Simulation summary

ZnSrAsF (space group No. 129) was studied in r²SCAN, where its average volume per atom equals 19.1 A^3/atom.

The (100) surface of Ba3Ga4O9 (space group P-1) was studied in r²SCAN (remark: with the H2O split), where its E_ads(H2O) on a metal or metalloid ion equals -1.80 eV and its adsorption energy difference (H2O minus NH3) at a metal or metalloid cation site equals -0.88 eV.